| compound | space group | case | theory | remark | result |
|---|---|---|---|---|---|
| monoclinic In₅P₃Te₃ | Cm | - | HSE06 hybrid DFT | - | calculated band gap 0.35 eV |
| orthorhombic Ni₃ThB(010) surface | Imma | spin-paired calculation | r2SCAN+rVV10 | - | surface energy per unit area 2.32 J/m² |
| hexagonal Ti₃GaN₂ | P6₃/mmc | - | r2SCAN meta-GGA | - | modulus of rigidity (G) 128 GPa; tensile modulus 315 GPa |
| orthorhombic InLuO₃ | Ibca | ion: H, by: interstitial, directions: 1 | a search for hops corrected in HSE06 (with a learned potential, which alone relaxed some or all structures) | - | lowest barrier to long-range interstitial H migration with the HSE06 hybrid functional 0.895 eV |
| monoclinic Cd₂Hg₂MgTe₅ | Cm | - | the study of doping limits (r2SCAN+rVV10, against HSE06's band edges) | - | p-type Fermi level limit above E_v -0.01 eV; n-type pinning energy below the CBM -0.09 eV; higher of the two doping limits, each measured into the gap from its band edge -0.01 eV |
| Hf4Bi3Te | Pmmn | - | r2SCAN+D4 | - | magnetization M 0.00 μ_B/atom |
| BaSr2SiO5 | I4/mcm | - | HSE06 hybrid DFT | - | calculated band gap 5.43 eV |
| Sb2SiTe4 | R-3m | interstitial N | a hydrogen-like model (on r2SCAN+rVV10's band mass) | a hydrogen-like estimate | acceptor transition level relative to the valence band maximum 0.00 eV |
| tetragonal HgLi₂SiO₄ | I-42m | - | HSE06 hybrid DFT | - | calculated band gap 2.73 eV |
| orthorhombic Ir₂Tm₃Si₃(010) surface | Cmcm | - | r2SCAN meta-GGA | - | work function 3.08 eV |
| tetragonal CdBeSi₂As₄ | I-4 | - | HSE06 hybrid DFT | - | calculated minimum direct energy gap 1.84 eV; calculated E_g^SOC 1.69 eV |
| SrCd2Sb2 | P-3m1 | - | r2SCAN+rVV10 | - | bulk elastic modulus 45 GPa |
| orthorhombic dipotassium oxalate (K₂C₂O₄) | Pbam | (101)-oriented surface | r2SCAN+rVV10 | - | surface energy per unit area 0.37 J/m² |
| MnFe8Ga7Te8O48 | C2 | - | HSE06 hybrid DFT | - | average volume per atom 10.5 Å³ per atom |
| monoclinic SnCdCu₂SeS₃(010) surface | Cm | - | r2SCAN+rVV10 | on (010), with the saddle 0.69 eV below the gas | H₂S dissociation barrier starting from the gas-phase molecule at the DFT level used 0.00 eV |
| hexagonal WZnN₂ | P6₃/mmc | - | HSE06+D3 | - | E_form -0.41 eV per atom |